Simulation summary

formula	symmetry	system	method	remark	result	observed
ordered AlP₀.₆Sb₀.₄	Imm2, orthorhombic	neutral V_P (site 1 of 2), cell size N_atoms = 50	DFT (r2SCAN)	-	mean radial shift ⟨Δr⟩ of the defect's first neighbours (negative if inward) -0.282 Å; maximum host-atom displacement Δr_max 0.488 Å	-
ZrGe3	-	(001) film, about 10 Å thick, with Sc for the outermost Zr	HISS	doubtful: this k-mesh is coarse for a metal	vacuum work function 4.43 eV	-
Ag₃Pt₂	I4/mmm, tetragonal	(101) surface, 8.3 Å slab	HISS	-	theoretical band-gap energy 0.00 eV	-
NiAs-type TiSe	P6₃/mmc, hexagonal	Li_Ti, 1 in every 18 substituted	MACE-MPA-0 (machine-learned potential)	-	substitution energy -0.73 eV	-
TiTe	P4/nmm, tetragonal	2D slab, 3-layer	HSE06+D3(BJ)	-	DOS within ~0.2 eV of EF 0.461 states/eV per atom	-
SnCu₄Ag	F-43m, cubic	neutral V_Cu, 24-atom simulation cell, with respect to the elemental phases	PET-MAD-S 1.6 (machine-learned potential)	-	formation enthalpy 0.82 eV	-
GaCu₂Ni₃	P-3m1, trigonal	(10-10) surface, 10.3 Å slab	HSE12s	-	DOS within ~0.2 eV of EF 0.239 states/eV per atom	-
PtLaAs	P6₃/mmc, hexagonal	-	DFT (PBEsol)	-	DOS within ~0.4 eV of EF 0.377 states/eV per atom	-
MgCd4Se2Te3	Cm	(010) surface, 6.7 Å film	DFT (r2SCAN)	-	ionization potential 5.74 eV	-
CoTaSi	Pnma, orthorhombic	-	DFT (PBEsol)	-	DOS within ~0.4 eV of EF 0.458 states/eV per atom	-
Co₂TiSc	Fm-3m, cubic	-	DFT (r2SCAN)	-	net spin moment 0.27 μB per atom	-
HgRbCsTe	F-43m, cubic	-	hybrid DFT (HSE06)	-	theoretical widest gap in the density of states around EF 2.545 eV; theoretical occupied-unoccupied gap 2.545 eV	-
CuY₂La	P4/mmm, tetragonal	(110) surface, 9.9 Å slab	mBEEF	-	DOS within ~0.2 eV of EF 1.169 states/eV per atom	-
K3CrO8	I-42m	Ba substituting for K (12-fold site), 1 in 6	DFT (r2SCAN)	doubtful	substitution energy -1.73 eV	-
Ga₂Gd	P6/mmm, hexagonal	(11-20) surface, 8.4 Å slab	DFT (PBEsol)	-	mean NN distance 2.693 Å; film thickness measured between the outermost atomic centers 6.659 Å; closest atom–atom distance 2.448 Å	-
AgCa₂N	Cmcm, orthorhombic	(001) surface, 14.6 Å slab	optB88-vdW	-	theoretical band-gap energy 0.00 eV	-
Cu₃Ru₄O₁₂	Im-3, cubic	S_O, 1 in every 24 substituted	optPBE-vdW	-	DOS within ~0.4 eV of EF 0.722 states/eV per atom	-
NiPt₃Se₈	R-3m, rhombohedral	P_Se (next to 3 Pt), 1 in every 32 substituted	DFT (r2SCAN)	-	DOS within ~0.4 eV of EF 0.230 states/eV per atom	-
ordered Mg₀.₅Cd₀.₅S₀.₅Te₀.₅	I2₁2₁2₁, orthorhombic	neutral Oᵢ, 32-atom simulation cell, with respect to the elemental phases	SCAN+rVV10	doubtful: it includes the strain energy of another functional's geometry	formation enthalpy -1.34 eV	-
V₂Ti₃N₄	C2/m, monoclinic	(001) surface, 12.4 Å slab	hybrid DFT (HSE06)	-	vacuum work function 3.88 eV	-
Ca5NbN4F2	Amm2	neutral Ca vacancy (4-fold site), 36-atom cell, from the pure elements	DFT (PBEsol)	-	formation enthalpy 0.88 eV	-
CdI₂	P-3m1, trigonal	-	DFT-LDA	-	theoretical band-gap energy 2.07 eV	CdI2 (phase not stated): band gap = 3.5 eV
VTeSe4	C2/m	-	DFT-LDA	-	DOS within ~0.2 eV of EF 0.534 states/eV per atom; spin polarisation of the electronic states near the Fermi level 83.48 %; highest spin magnetic moment among all atomic sites 1.199 μB	-
AlMn₃Cr₂	P4/mmm, tetragonal	vanadium atom occupying a chromium lattice site, 1 in every 8 substituted	DFT (r2SCAN)	doubtful: the cells may be in different spin or electronic states, so their differences needn't come from the stated change	average distance from the dopant site to its 8 nearest neighbors 2.419 Å	-
ZnCuNiRh	F-43m, cubic	-	r2SCAN+rVV10	-	E_f -0.10 eV per atom	-
IrLaGe₂Si	I4mm, tetragonal	-	hybrid DFT (HSE06)	doubtful: it includes the strain energy of another functional's geometry	E_f -0.85 eV per atom	-
MnS2	R-3m	sheet, 1 layer	vdW-DF2	-	vacuum work function 6.16 eV	-
Pt₃Co₂	I4/mmm, tetragonal	(110) surface, 7.6 Å slab	hybrid DFT (HSE06)	-	DOS within ~0.2 eV of EF 0.310 states/eV per atom; spin polarisation of the electronic states near the Fermi level -17.81 %; highest spin magnetic moment among all atomic sites 2.561 μB	-
BiGaZn	F-43m, cubic	neutral Bi_Ga, 24-atom simulation cell, with respect to the elemental phases	WC	doubtful	formation enthalpy 0.55 eV	-
Zr₃Y₄O₁₂	P-1, triclinic	-	HISS	-	theoretical widest gap in the density of states around EF 6.727 eV; theoretical occupied-unoccupied gap 6.727 eV	-
ordered Rb₀.₅Na₀.₅MgBi	P4mm, tetragonal	Be_Mg, 1 in every 8 substituted	DFT (r2SCAN)	-	substitution energy 1.72 eV	-
AuSnSbTe3	P21/m	-	DFT (PBEsol)	-	closest atom–atom distance 2.742 Å	-